Simulation summary

S diffusion via Si⁰–Si¹⁺–PH (PH substituted for O) at the SiO₂/Si(111) interface (model E, entry 21, d(Si–Si) = 2.38 Å, ∠Si–O–Si = 127°) by r2SCAN (VASP, relaxed) -> final-state energy relative to the initial state of the hop 0.509 eV, migration barrier 2.30 eV
Pb hopping along Si⁰-Sn(for Si²⁺)-O at a rough Si(001)/SiO2 interface (entry 7: Si-Si 2.40 Å, Si-O-Si 132°) at +3.0% strain by PET-MAD (a learned potential) -> E_form vs. the atom in crystalline Si 0.865 eV, final-state energy relative to the initial state of the hop -1.41 eV
As for Si in plane 5 (site 1, with 1 Ge and 3 Si as neighbours) at a contact of amorphous Ti0.50(Si,Ge)0.50 on Si0.5Ge0.5, wide sample 2 by r²SCAN -> dopant-induced volume change 2.65 Å^3, post-dopant-removal residual energy 0.00091 eV, absolute value of the volume change that persists after the dopant is removed 0.040 Å^3
O on the Mo(110)-supported Mg monolayer with an interlayer of Pt by PET-MAD (a learned potential) -> adsorption energy of oxygen at a coverage of 1/4 ML -6.11 eV, ΔE_ads(O, 1/4 → 1/2 ML) -5.63 eV, O adsorption energy (θ = 1/2 → 1 ML) -2.73 eV, ω_⊥ of adsorbed O at θ = 1/4 ML 339 1/cm
a (10-13) grain boundary in Ru with C in hole 1 by LDA (CP2K, unrelaxed, basis: double-ζ polarised) -> specific resistance AR 0.3476 fΩ m²
Σ9(114) Mo GB interstitially co-doped with O (position 1) and C (position 3) by PET-MAD (a learned potential, grain ang: 18, relaxed ang: 13) -> E_seg per defect -1.86 eV, grain boundary excess energy -0.974 J/m2, grain boundary excess volume 0.698 angstrom
sample 15 of the Si/amorphous Ti₀.₅₀Si₀.₅₀ junction with Si replaced by Al at site 7 of the film (neighbour shell of 7 Ti and 1 Si) by PET-MAD (a learned potential, unrelaxed) -> segregation energy E_seg from the bulk -0.321 eV
gallium impurity occupying silicon site 1 in plane 3, surrounded by 4 Si, at an amorphous Ti₀.₅₀Si₀.₅₀ contact on silicon (sample 11) by HSE06 + SOC -> segregation energy E_seg from the bulk -0.868 eV, ΔΦ_Bn 0.254 eV
As diffusion via the Ge–O–Si⁴⁺ path at a +0.4%-strained Si(111)/SiO₂ interface (model A, Ge on a Si³⁺ site, across site 25, ∠Si–O–Si = 142°) by PET-MAD (a learned potential) -> E_form vs. the atom in crystalline Si 2.10 eV, final-state energy relative to the initial state of the hop 1.04 eV
As-for-Si substitution at plane 5, site 1 (4-fold coordinated by Si) in wide sample 1 of the a-Ti₀.₅₀Si₀.₅₀-on-Si contact by HSE06 + SOC -> segregation energy E_seg from the bulk -0.393 eV, ΔΦ_Bn -0.436 eV
Si hopping along O-Si⁴⁺-S(for O) at a Si(001)/SiO2 interface, model A (around 32: Si-O-Si 167° and 165°) at -5.0% strain by HSE -> E_form vs. the atom in crystalline Si 4.63 eV, migration barrier 0.0416 eV
the insertion of Ga(CH3) into H3Si-SiH3 by ωB97M-V (PySCF, def2-TZVPD) -> energy of the insertion transition state relative to the free reactants 96.32 kJ/mol, E(products) − E(reactants) -84.67 kJ/mol, triplet energy of the inserting species relative to its singlet 223.85 kJ/mol